Q: What does RPBE//rev-vdW-DF2 give for atomic Si adsorbed on Ru/Si-terminated CsCl-type RuSi(110) precovered with 6.2 P per nm² (simulation cell of 0.97 nm² in the surface plane) (remark: the same calculation in rev-vdW-DF2 missed its lab check on clean surfaces)?
A: The E_f (vs. SiH4(g), H2(g)) is 0.68 eV and the coverage-induced change in adsorption energy from the clean surface (positive if weaker) is 0.41 eV.